Simulation summary

r²SCAN run on MgTiCu4 (#123), neutral Ti_{Cu} (9-fold site), 24-site supercell, all Δμ = 0 relative to the elemental phases finished: formation energy E_f = 0.84 eV
OFR2 run on LiH2AsOF6 (#74), neutral Va_{F} (site 1 of 2), 44-site supercell, all Δμ = 0 relative to the elemental phases (remark: doubtful: it includes the strain energy of another functional's geometry) finished: formation energy E_f = 3.70 eV
LDA run on Ti2BN (#63), neutral B_{N}, 32-site supercell, all Δμ = 0 relative to the elemental phases (remark: doubtful: it includes the strain energy of another functional's geometry) finished: formation energy E_f = 3.72 eV
PET-OMat-S (machine-learned potential) run on In2SnGeTe4 (#10), neutral Sn_{Ge}, 32-site supercell, all Δμ = 0 relative to the elemental phases finished: formation energy E_f = -0.40 eV
SevenNet-0 (machine-learned potential) run on Sn6GeSi5 (P3m1), neutral Sn vacancy (site 3 of 6), 36-atom cell, from the pure elements finished: formation energy E_f = -0.07 eV
r²SCAN run on Cd6SSe2Te3 (P-4m2), neutral Cd-on-Te antisite (site 1 of 2), 24-atom cell, from the pure elements finished: formation energy E_f = 3.35 eV
PET-OMAD-S+D3(BJ) (machine-learned potential) run on BaAu2O2 (#141), neutral Va_{Ba}, 30-site supercell, all Δμ = 0 relative to the elemental phases finished: formation energy E_f = 6.06 eV
PET-MAD-S 1.6 (machine-learned potential) run on HfTi5N6 (#123), neutral Ti_{Hf}, 48-site supercell, all Δμ = 0 relative to the elemental phases finished: formation energy E_f = -0.26 eV
r²SCAN run on Hg2Zn5Te7 (#160), neutral Va_{Hg} (site 1 of 2), 42-site supercell, all Δμ = 0 relative to the elemental phases finished: formation energy E_f = 1.30 eV
r²SCAN run on Al4NAs3 (C2), neutral As vacancy (site 1 of 2), 48-atom cell, from the pure elements (remark: doubtful: it includes the strain energy of another functional's geometry) finished: formation energy E_f = 2.00 eV
WC run on KMgAgSe2 (#67), neutral Ag_{Mg}, 30-site supercell, all Δμ = 0 relative to the elemental phases (remark: doubtful: it includes the strain energy of another functional's geometry) finished: formation energy E_f = 2.94 eV
HSE06 run on Au13Ag3 (#38), neutral Va_{Au} (site 1 of 7), 32-atom cell, Au-rich growth conditions (remark: doubtful: it includes the strain energy of another functional's geometry) finished: formation energy E_f = 0.74 eV
r²SCAN run on La2Ir (P-3m1), neutral H interstitial, 27-atom cell, La-rich finished: formation energy E_f = -0.69 eV
r²SCAN+D3(BJ)-ATM run on Zr4ZnGa (#124), neutral Zr_{Zn}, 24-site supercell, all Δμ = 0 relative to the elemental phases (remark: doubtful: it includes the strain energy of another functional's geometry) finished: formation energy E_f = 0.99 eV
rev-vdW-DF2 run on Pd2Te3 (#148), neutral Va_{Pd} (8-fold site), 40-atom cell, Pd-rich growth conditions (remark: doubtful: it includes the strain energy of another functional's geometry) finished: formation energy E_f = 0.17 eV
r²SCAN run on Ga4AlP4As (I-4), neutral Li interstitial, 30-atom cell, from the pure elements finished: formation energy E_f = 0.72 eV
BEEF-vdW run on ordered BaIn2.5Ga1.5 (#115), neutral Ga_{i}, 30-site supercell, all Δμ = 0 relative to the elemental phases (remark: doubtful: it includes the strain energy of another functional's geometry) finished: formation energy E_f = 1.89 eV
MS0 run on Ba4CaInAl5 (#187), neutral Va_{Ba} (14-fold site), 44-site supercell, all Δμ = 0 relative to the elemental phases (remark: doubtful: it includes the strain energy of another functional's geometry) finished: formation energy E_f = 1.55 eV
MS-B86bl run on YbCd2Sb2 (#164), neutral C_{i}, 30-site supercell, all Δμ = 0 relative to the elemental phases (remark: doubtful: it includes the strain energy of another functional's geometry) finished: formation energy E_f = 6.46 eV
r²SCAN run on MgRh4Ge6 (I-42m), neutral N interstitial, 33-atom cell, from the pure elements finished: formation energy E_f = 1.58 eV
rev-vdW-DF2 run on IrNiSe4 (#12), neutral Va_{Ir}, 36-site supercell, all Δμ = 0 relative to the elemental phases (remark: doubtful: it includes the strain energy of another functional's geometry) finished: formation energy E_f = 1.29 eV
r²SCAN+rVV10 run on WPd12In3 (#123), neutral In_{Pd} (site 1 of 5), 32-site supercell, all Δμ = 0 relative to the elemental phases finished: formation energy E_f = 0.81 eV
HSE06 run on TaW3S2Se6 (#25), neutral Va_{W} (site 2 of 3), 24-site supercell, all Δμ = 0 relative to the elemental phases (remark: doubtful: it includes the strain energy of another functional's geometry) finished: formation energy E_f = 4.79 eV
r²SCAN run on cadmium(II) oxide (#186), neutral Cd_{i}, 32-atom cell, O-rich growth conditions finished: formation energy E_f = 4.20 eV